MgZnO$_2$ (Pmc21) with 6.25% of the Mg sites occupied by Ta (1.3×10²¹ cm⁻³) (ordered alloy, periodic array of neutral dopants, at the undoped r2SCAN lattice, site symmetry 1, no spin-orbit coupling) was studied in TASK on r2SCAN geometries (remark: not checked against measurements; another form is close in energy, and other methods may prefer it), where its calculated in-gap impurity band centroid above the valence band edge equals 2.36 eV, its calculated offset from the valence band maximum to the bottom of the in-gap dopant band equals 2.21 eV, its calculated maximum energy of the in-gap impurity band (IB), referenced to E$_v$ equals 2.39 eV, its occupancy of the in-gap impurity band equals 100 %, its dopant (Ta) contribution to the in-gap defect band equals 32 % and its weight on the first coordination shell of Ta of the impurity band (IB) within the bandgap equals 17 %.
Within ωB97M-V/SMD//B3LYP-D4, Si cluster model Si(SiH$_3$)$_3$-H undergoing Si-H oxidation by H$_2$O$_2$ in water (3 further explicit waters, etchant at 1 mol/L, one-step oxidation) (remark: this method missed its lab check) is found to have an E$_{elec}$(RC) rel. to isolated reactants of -22.7 kJ/mol, an electronic energy of the transition state relative to the separated reactants (Si-O forms, H-O forms, Si-H breaks and O-O breaks) of 103.3 kJ/mol and an electronic energy change from the isolated reactants to the product complex of -434.1 kJ/mol.
An In-for-Hf substitution paired with a Lu-for-Hf substitution in monoclinic HfO$_2$ (P2$_1$/c, #14) (net spin 0 μB at charge 0 and 1 μB at charge -1) was studied in HISS (remark: one charge is never the lowest (negative U); one vibration describes it poorly; from an extrapolated curve; such values missed their lab check), where its Huang–Rhys factor for lattice relaxation after the charge-state change -1 → 0, evaluated in charge state 0 equals 42.
the reaction Al(N(CH3)2)(dmap)* → Al(dmap)* + N(CH3)2* on Al-terminated Ni2Al3(10-11) (dmap: 1-dimethylamino-2-propoxide) was studied in harmonic transition-state theory on optB88-vdW//rev-vdW-DF2 (remark: the same calculation in rev-vdW-DF2 missed its lab check on barriers), where its log10 of the forward rate constant in s⁻¹ at 200 °C equals 2.4, its log10 of the forward rate constant in s⁻¹ at 300 °C equals 4.4, its log10 of the forward rate constant in s⁻¹ at 400 °C equals 5.7 and its log10 of the backward rate constant in site⁻¹ s⁻¹ at 300 °C and unit coverages equals 4.6.